DFT results

1. baddeleyite-type hafnium oxide, Lu$_\text{Hf}$–Lu$_\text{Hf}$, total magnetic moment 0 μB for q = 0 and 1 μB for q = -1, metastable configuration at q = -1: HSE06 (remark: one charge is never the lowest (negative U); the carrier changes its orbital on the way; one vibration describes it poorly; from an extrapolated curve; such barriers missed their lab check, and real ones can be far lower) ΔE$_{b}$ for electron capture, q = 0 (classical, from potential energy curves along the configuration coordinate) 0.02 eV, Marcus barrier for electron capture in charge state 0 0.04 eV
2. bixbyite In2O3 (Ia-3), Te on O's site, net spin 1 μB at charge +3 and 0 μB at charge +2, in a metastable form at charge +2: r2SCAN (remark: it has rearranged away from the named sites; one charge is never the lowest (negative U); the host also self-traps holes; from an extrapolated curve; such barriers missed their lab check, and real ones can be far lower) classical h⁺ capture barrier (CCD curve crossing, q$_{initial}$ = +2) 0.00 eV, Marcus-theory energy barrier to hole capture, initial charge +2 0.01 eV
3. beta-gallium oxide (C2/m), V$_\text{Ga}$–H$_\text{i}$, gallium site having 4 oxygen neighbours, mean distance 1.84 Å, excess of spin-up over spin-down worth 1 μB at charge -1 and 0 μB at charge -2, charge -1 relaxed to a metastable form: DD-r2SCAN (remark: such barriers missed their lab check, and real ones can be far lower) ΔE$_{b}$ for electron capture, q = -1 (classical, from potential energy curves along the configuration coordinate) 0.52 eV, Marcus barrier for electron capture in charge state -1 0.58 eV
4. theta-alumina, V$_\text{Al}$ center, aluminum site having 4 oxygen neighbours, mean distance 1.77 Å, excess of spin-up over spin-down worth 2 μB at charge -1 and 1 μB at charge -2, charge -1 relaxed to a metastable form: r2SCAN (remark: from an extrapolated curve; such barriers missed their lab check, and real ones can be far lower) classical h⁺ capture barrier (CCD curve crossing, q$_{initial}$ = -2) 0.01 eV, Marcus-theory energy barrier to hole capture, initial charge -2 0.00 eV
5. monoclinic zirconia (P2$_{1}$/c), Be$_\text{Zr}$ center, total magnetic moment 0 μB for q = 0 and 1 μB for q = -1, metastable configuration at q = -1: r2SCAN (remark: it has rearranged away from the named sites; the same atoms are lower as another defect; one charge is never the lowest (negative U); one vibration describes it poorly; from an extrapolated curve; such barriers missed their lab check, and real ones can be far lower) ΔE$_{b}$ for electron capture, q = 0 (classical, from potential energy curves along the configuration coordinate) 0.05 eV, Marcus barrier for electron capture in charge state 0 0.01 eV
6. diamond cubic silicon (Fd-3m), In$_\text{Si}$–O$_\text{i}$, μ$_{tot}$(q = 0) = 1 μB, μ$_{tot}$(q = -1) = 0 μB: HISS (remark: the pair isn't bound at some charges; one vibration describes it poorly; from an extrapolated curve; such barriers missed their lab check, and real ones can be far lower) classical h⁺ capture barrier (CCD curve crossing, q$_{initial}$ = -1) 0.07 eV
7. hexagonal gallium nitride, F$_\text{N}$–V$_\text{Ga}$, μ$_{tot}$(q = +1) = 2 μB, μ$_{tot}$(q = 0) = 1 μB: HSE06 (remark: the spin is unsure; the carrier moves to other atoms on the way, and a lower barrier may exist; the carrier changes its orbital on the way; such barriers missed their lab check, and real ones can be far lower) classical h⁺ capture barrier (CCD curve crossing, q$_{initial}$ = 0) 0.41 eV, Marcus-theory energy barrier to hole capture, initial charge 0 0.15 eV